Within r2SCAN meta-GGA, the (C_Al + V_O) complex in sapphire (Al2O3) (charge +1, C1 symmetry, local vibrational mode: the 2nd highest of 2, mainly a stretch of O-C) (remark: its lab check passed, but had no case like this) is found to have a harmonic vibrational frequency shift on substituting ¹³C for the defect's ¹²C of -25.7 cm-1 and a harmonic wavenumber shift Δν for ¹⁸O-for-¹⁶O substitution at one oxygen atom 1.35 Å from the defect's carbon of -14.1 cm-1. Within PBE0-D3(BJ), the gas-phase reaction AuMe(PH3) → AuMe + PH3 is found to have a r(Au-P), leaving ligand, reactant geometry of 2.275 Å, a total Wiberg-Mayer bond order to the leaving ligand of 0.48, a relaxed force constant of the breaking bond of 166 N/m, a sum of Bader atomic charges over the leaving ligand in the reactant of 0.28 e and a D_e to unrelaxed fragments of 159 kJ mol⁻¹. the gas-phase reaction IrCl(PF3)2 → IrCl(PF3) + PF3 was studied in ωB97M-V//PBE0-D3(BJ) (remark: not checked against measurements; unsure, as CCSD(T) disagrees; spin-orbit coupling is treated only roughly), where its bond dissociation enthalpy at 298 K equals 235.3 kJ mol⁻¹, its reaction free energy at 298 K and 1 bar equals 177 kJ mol⁻¹, its reaction free energy at 500 K and 1 bar equals 136 kJ mol⁻¹ and its reaction free energy at 700 K and 1 bar equals 95 kJ mol⁻¹. H deposited randomly on bcc Mo(110) to an areal density of 8.0 atoms nm⁻² and annealed (arithmetic mean, n = 2 samples, simulation cell 112 Å² in area) was studied in r2SCAN + Boltzmann transport (remark: this method missed its lab check), where its 1 − p, with p the Fuchs specularity parameter (0 for specular reflection) equals 0.344, its Δρ·d per surface, thick-film limit, averaged over current directions equals 3.63 μΩ cm nm, its surface-scattering contribution to the resistivity–thickness product per surface, thick-film limit, current along [001] equals 3.54 μΩ cm nm and its surface-scattering contribution to the resistivity–thickness product per surface, thick-film limit, current along [1-10] equals 3.72 μΩ cm nm. Within HSE06-D3(BJ)//r2SCAN+rVV10, the reaction SiH2Cl2(g) → SiHCl2* + H* (dissociative adsorption) at the two atoms of one dimer (bare Si and bare Si) on clean Si(001)-2×1, strained by +3.0% in its plane (2.51 nm² cell) (remark: r2SCAN+rVV10 missed its lab check on barriers) is found to have an activation barrier from the adsorbed state of 0.18 eV, a transition-state energy relative to the separated reactants of -0.42 eV, an activation energy of the reverse reaction of 2.13 eV and an E_a,overall (largest energy increase from any state to a later one) of 0.18 eV. Within r2SCAN+rVV10, the band of the O-H stretch of hydrogen-bonded OH bonded to Si (one mode per cell) at the reacting site after the step Mo(CO)6 → Mo(CO)5* + CO on α-cristobalite SiO2(101) with 4.9 single silanols per nm² (1.6 nm² cell) (remark: such values missed their lab check in r2SCAN+rVV10; the product may have lower forms) is found to have a harmonic frequency of 3715 cm-1 and a harmonic frequency with H replaced by D of 2705 cm-1. An O atom (bonded to 1 In and 2 Ga; 3.55 Å from the defect) at interstitial H (charge -1; as H on metal; nearest metals Zn at 1.6 Å, Zn at 1.7 Å, Ga at 2.5 Å, Ga at 2.8 Å and In at 3.5 Å) in non-crystalline InGaZnO4 was studied in LAK on r2SCAN geometries (remark: such values missed their lab check; a learned potential made the glass; usually not the lowest form at this charge; includes a lasting rearrangement of the glass), where its ¹⁷O QCC (C_Q) equals 5.07 MHz. the gas-phase dissociation MgCp(SMe) → Mg(SMe) + Cp was studied in ωB97M-V//ωB97X-D3(BJ) (remark: not checked against measurements), where its BDE(0 K) equals 3.61 eV. Within PBE0-D3(BJ)//ωB97X-D3(BJ), gaseous GaH3 (name: gallium trihydride) is found to have an ionization energy without geometry relaxation of 11.09 eV. Within ωB97X-D3(BJ), gaseous SiH(OMe)⁺ (doublet, cation of: hydrido(methoxo)silicon) is found to have a net atomic charge of silicon in the Hirshfeld scheme of 0.82 e, a Hirshfeld charge on the terminal H atom bonded to the central Si of 0.05 e, a Hirshfeld fragment charge of CH3O of 0.13 e, a net Hirshfeld spin population at the Si site of 0.70, a Hirshfeld ρ_s of the terminal H at the central Si of 0.17 and an integrated spin density on the MeO moiety (Hirshfeld partitioning) of 0.13. the gas-phase dissociative electron attachment e⁻ + MoF4Cl → MoF3Cl⁻ + F was studied in B2GP-PLYP-D3(BJ)//ωB97X-D3(BJ) (remark: not checked against measurements), where its thermochemical threshold at 0 K equals 1.47 eV. Li2AuIn intermetallic (space group F-43m) was studied in PBEsol + Boltzmann transport (remark: the same calculation in r2SCAN missed its lab check), where its electron mean free path at 295 K, ρλ/ρ_ph equals 11.1 nm and its current-weighted electron mean free path at 295 K equals 11.6 nm. Within r2SCAN meta-GGA, a Ga atom (bonded to 5 O; 3.45 Å from the defect) at an O vacancy (charge +2; the missing O was bonded to 1 In and 2 Ga; nearest metals In at 2.2 Å, Ga at 2.7 Å, Ga at 2.8 Å, In at 3.3 Å and Ga at 3.5 Å) in amorphous In-Ga-Zn oxide (In:Ga:Zn = 1:4:1) (remark: such values missed their lab check; a learned potential made the glass) is found to have a ⁷¹Ga quadrupole coupling C_Q (eQV_zz/h) of 15.7 MHz and an EFG asymmetry parameter η of 0.40. a wurtzite AlN (0001) slab model (space group P63mc, 4 cation layers, no substrate) (2×2 lateral supercell (A = 33 Å²), F⁻ anions added on the positive polar face and H⁺ cations on the negative one, 3 per face) was studied in r2SCAN+rVV10 (remark: not checked against measurements; sensitive to the arrangement of H), where its vacuum-level shift on going from the negatively to the positively polarised face equals 4.86 eV. Within r2SCAN-D4//ωB97X-D3(BJ), the gas-phase dissociation SiCl2(NMe2)2 → SiCl(NMe2)2 + Cl (remark: not checked against measurements) is found to have a BDE(0 K) of 4.77 eV. MoOCl3 adsorbed on the Si-terminated (10-11) surface of hexagonal MoSi2 was studied in detailed balance with unit sticking on r2SCAN+rVV10//rev-vdW-DF2 (remark: the same calculation in rev-vdW-DF2 missed its lab check on binding energies; some starts fell apart, so it may be short-lived), where its desorption rate constant at 200 °C, log10(k/s⁻¹) equals -14.5, its desorption rate constant at 300 °C, log10(k/s⁻¹) equals -8.6 and its desorption rate constant at 400 °C, log10(k/s⁻¹) equals -4.5. Within r2SCAN meta-GGA, the Σ5 (210)[001] symmetric tilt CSL boundary in L1₂ Al3Sc with Al substituted by Ni (replacing the most tightly squeezed aluminum atom, one solute atom for every 1.12 nm²) (remark: not checked against measurements) is found to have an energy change on moving the solute from a substitutional site in bulk Al3Sc to the segregation site of -0.21 eV. the gas-phase protolysis SiH2Cl2 + (CH3)3CNH2 → SiHCl2NHC(CH3)3 + H2 was studied in CCSD(T)//ωB97X-D3(BJ), where its ΔH of reaction at 298 K equals -65.8 kJ mol⁻¹. the vapor-phase ligand metathesis of Al(CH3)2Cl with Si2H6 giving AlH(CH3)2 and SiH3SiH2Cl was studied in CCSD(T)//ωB97X-D3(BJ) (remark: not checked against measurements; the saddle lies below the separated products), where its activation enthalpy at 298 K relative to the separated reactants on the singlet surface equals 83.5 kJ mol⁻¹. Within harmonic transition-state theory on r2SCAN+rVV10//rev-vdW-DF2, H scission step BHOC(CH3)(CHC(CH3)(O))* → BOC(CH3)(CHC(CH3)(O))* + H* on the (10-15) facet of Ru (remark: the same calculation in rev-vdW-DF2 missed its lab check on barriers) is found to have a log₁₀ of the forward rate constant k_f (s⁻¹) at 200 °C of 13.0, a log₁₀ of the forward rate constant k_f (s⁻¹) at 300 °C of 13.1, a log₁₀ of the forward rate constant k_f (s⁻¹) at 400 °C of 13.1 and a log₁₀(k_−1/s⁻¹), reverse step, per site with θ = 1 for each reacting adsorbate, T = 300 °C of 7.9. Within r2SCAN+rVV10//rev-vdW-DF2, Al(CH3)3I* + TiI3* → Al(CH3)2I* + Ti(CH3)I3* on Al3Ti(110) (Al termination) (remark: this method puts whole depositions too far uphill; an adsorbate has partly split; may include the slab's own magnetism) is found to have a ΔE_rxn (species adsorbed separately) of -0.55 eV. Within r2SCAN + Boltzmann transport, CsCl-type IrAl(110) carrying a lone O adsorbate in every surface cell (simulation cell covering 101 Å² of surface) (remark: this method missed its lab check on pure metals; a wider cell would probably scatter more) is found to have a 1 − p, with p the Fuchs specularity parameter (0 for specular reflection) of 0.347, a Δρ·d per surface, thick-film limit, averaged over current directions of 15.08 μΩ cm nm, a surface-scattering contribution to the resistivity–thickness product per surface, thick-film limit, current along [001] of 8.17 μΩ cm nm, a surface-scattering contribution to the resistivity–thickness product per surface, thick-film limit, current along [1-10] of 21.78 μΩ cm nm, a diffuse scattering cross-section per defect, σ_diff of 10.0 Å² and a ρt (defective) − ρt (clean), scaled to an areal defect density of 1 nm⁻² of 4.35 μΩ cm nm. Within BEEF-vdW on rescaled rev-vdW-DF2 geometries, interstitial oxygen just below the tungsten (110) surface (1.8 O atoms/nm², lowest-energy site 2.15–4.3 Å below the surface) (remark: the same calculation in rev-vdW-DF2 missed its lab check on pure metals) is found to have an energy of absorption of oxygen with respect to gaseous H2O minus H2 (negative when exothermic) of 3.19 eV and a relative energy (on-surface oxygen taken as zero) of 4.98 eV. TiO2 (anatase) (101) surface, clean before treatment, with O loss of 1.7 atoms/nm² compensated by 2 F per lost O (lateral cell area of 1.16 nm²) was studied in r2SCAN+rVV10, where its number of back bonds broken in the simulation cell equals 0.0.